formula; system; functional; remark; thermodynamic threshold (T = 0 K) [eV]
electron-induced dipolar dissociation of gaseous SnH2(NH2)2 into H⁻ and SnH(NH2)2⁺; -; ωB97M-V//ωB97X-D3(BJ); not checked against measurements; 8.89
the gas-phase ion-pair formation e⁻ + AlMe(O2CH) → AlMe⁺ + O2CH⁻ + e⁻; -; PBE0-D3(BJ)//ωB97X-D3(BJ); not checked against measurements; 8.48
the gas-phase dissociative ionization e⁻ + Mo(MeCp)(NO) → Mo(MeCp) + NO⁺ + 2 e⁻; -; r2SCAN-D4//ωB97X-D3(BJ); "not checked against measurements; a ground state's spin is unsure"; 13.43
gas-phase dissociative ionization e⁻ + Hdmpd → CH3C(CH)CH3 + CH3CCH2⁺ + 2 e⁻; parent molecule: 2,4-dimethyl-1,3-pentadiene; B2GP-PLYP-D3(BJ)//ωB97X-D3(BJ); this method's mean absolute error is over its lab check's limit; 12.15
electron-induced dipolar dissociation of gaseous GeCl3(OH) into Cl⁻ and GeCl2(OH)⁺; -; B2GP-PLYP-D3(BJ)//ωB97X-D3(BJ); not checked against measurements; 8.55
gas-phase dissociative ionization e⁻ + VCp2 → VCp⁺ + Cp + 2 e⁻; -; B2GP-PLYP-D3(BJ)//ωB97X-D3(BJ); not checked against measurements; 10.76
O-atom loss on electron ionization of gaseous IrOCl4 (products: IrCl4⁺ + O + 2 e⁻); -; ωB97M-V//ωB97X-D3(BJ); not checked against measurements; 12.29
electron-induced dipolar dissociation of gaseous RhF(NH2) into RhF⁺ and NH2⁻; -; CCSD(T)//ωB97X-D3(BJ); "not checked against measurements; a ground state's spin is unsure"; 11.25
the gas-phase ion-pair formation e⁻ + GeClBr2 → GeClBr⁺ + Br⁻ + e⁻; -; r2SCAN-D4//ωB97X-D3(BJ); not checked against measurements; 8.07
gas-phase dissociative electron attachment e⁻ + Mg(vinyl)Cl → Mg(vinyl) + Cl⁻; -; B2GP-PLYP-D3(BJ)//ωB97X-D3(BJ); not checked against measurements; 1.31
the gas-phase dissociative ionization e⁻ + AlH2(NHtBu) → AlH2⁺ + NHtBu + 2 e⁻; -; r2SCAN-D4//ωB97X-D3(BJ); not checked against measurements; 11.38
gas-phase ion-pair formation e⁻ + 4-MeOC6H4NH2 → C6H6NO⁺ (SMILES Nc1ccc([O])cc1) + CH3⁻ + e⁻; parent molecule: 4-methoxyaniline; r2SCAN-D4//ωB97X-D3(BJ); not checked against measurements; 9.43
gas-phase dissociative electron attachment e⁻ + TiMeCl2 → TiMeCl + Cl⁻; -; r2SCAN-D4//ωB97X-D3(BJ); not checked against measurements; 1.36
gas-phase dissociative electron attachment e⁻ + SMe → H2CS⁻ + H; parent molecule: methanethiyl radical; r2SCAN-D4//ωB97X-D3(BJ); not checked against measurements; 1.62
dissociative (e,2e) reaction of gas-phase TiF4(NH3) leading to neutral TiF3(NH3) and the F⁺ ion; -; ωB97M-V//ωB97X-D3(BJ); not checked against measurements; 22.73
Cl-atom loss on electron ionization of gaseous CF3Cl (products: CF3⁺ + Cl + 2 e⁻); -; PBE0-D3(BJ)//ωB97X-D3(BJ); -; 12.70
gas-phase dissociative ionization e⁻ + MeOH → CH3 + OH⁺ + 2 e⁻; parent molecule: methanol; CCSD(T)//ωB97X-D3(BJ); -; 16.78
electron-attachment-induced CO loss from gas-phase Pt(CO)2(OH2) giving Pt(CO)(OH2)⁻; -; ωB97M-V//ωB97X-D3(BJ); not checked against measurements; 0.47
gas-phase dissociative ionization e⁻ + Ru(C6H6)(cod) → Ru(C6H6) + cod⁺ + 2 e⁻; cod: 1,5-cyclooctadiene; PBE0-D3(BJ)//ωB97X-D3(BJ); "not checked against measurements; the double hybrid and the other functionals disagree"; 11.96
gas-phase dissociative electron attachment e⁻ + iPrOH → iPr⁻ + OH; parent molecule: isopropanol; ωB97M-V//ωB97X-D3(BJ); not checked against measurements; 4.30
gas-phase dissociative ionization e⁻ + BMe(OEt) → BMe + OEt⁺ (rearranged) + 2 e⁻; -; PBE0-D3(BJ)//ωB97X-D3(BJ); not checked against measurements; 11.18
the gas-phase ion-pair formation e⁻ + OiPr → MeCHO⁺ + CH3⁻ + e⁻; parent molecule: isopropoxyl radical; CCSD(T)//ωB97X-D3(BJ); not checked against measurements; 10.35
gas-phase dissociative ionization e⁻ + SiMeF3 → SiMeF2 + F⁺ + 2 e⁻; -; CCSD(T)//ωB97X-D3(BJ); not checked against measurements; 24.44
the gas-phase dissociative ionization e⁻ + RhCp(C4H6) → RhCp⁺ + 1,3-C4H6 + 2 e⁻; ligand: butadiene; PBE0-D3(BJ)//ωB97X-D3(BJ); not checked against measurements; 9.82
gas-phase dissociative electron attachment e⁻ + Ga(acac)3 → Ga(acac)2 + acac⁻; acac: acetylacetonato; ωB97M-V//ωB97X-D3(BJ); not checked against measurements; 1.55
gas-phase dissociative ionization e⁻ + MoO2(Me-amd)2 → MoO(Me-amd)2⁺ + O + 2 e⁻; Me-amd: N,N'-dimethylacetamidinato; ωB97M-V//ωB97X-D3(BJ); not checked against measurements; 10.55
dissociative (e,2e) reaction of gas-phase GaHBr2 leading to neutral GaHBr and the Br⁺ ion; -; PBE0-D3(BJ)//ωB97X-D3(BJ); not checked against measurements; 15.44
electron-induced dipolar dissociation of gaseous ReOF5 into F⁻ and ReOF4⁺; -; B2GP-PLYP-D3(BJ)//ωB97X-D3(BJ); not checked against measurements; 9.85
gas-phase dissociative electron attachment e⁻ + SiH2(SiMe3) → SiH(SiMe3)⁻ + H; -; ωB97M-V//ωB97X-D3(BJ); not checked against measurements; 1.65
gas-phase ion-pair formation e⁻ + MoCp2Me → MoCpMe⁺ + Cp⁻ + e⁻; -; PBE0-D3(BJ)//ωB97X-D3(BJ); not checked against measurements; 8.39
the gas-phase dissociative ionization e⁻ + IrCp(py) → Ir(py) + Cp⁺ + 2 e⁻; py: pyridine; r2SCAN-D4//ωB97X-D3(BJ); not checked against measurements; 13.06
the gas-phase dissociative ionization e⁻ + SnHMe → SnH⁺ + CH3 + 2 e⁻; -; CCSD(T)//ωB97X-D3(BJ); not checked against measurements; 9.60